Calculated properties

* gaseous SnCl4(PH3), name: tetrachloro(phosphine)tin: ωB97M-V//ωB97X-D3(BJ) Cl 3p share of the extra electron's orbital in the fragmented anion 48 %, Sn 5s share of the extra electron's orbital in the fragmented anion 36 %, Sn 5p share of the extra electron's orbital in the fragmented anion 11 %, root-mean-square radius of the extra electron's orbital in the fragmented anion 2.3 Å